{"formula": "a-InGaZnO4 (cooling rate 270 K/ps)", "case": "Ga atom (bonded to 4 O; 2.97 Å from the defect) at interstitial H (charge -1; as H on metal; nearest metals Ga at 1.6 Å, Ga at 2.3 Å, In at 2.5 Å, Ga at 3.0 Å and Ga at 3.2 Å)", "xc": "HSE06 on r2SCAN geometries", "remark": "such values missed their lab check; a learned potential made the glass; usually not the lowest form at this charge", "quadrupole coupling C_Q of ⁷¹Ga [MHz]": 12.3}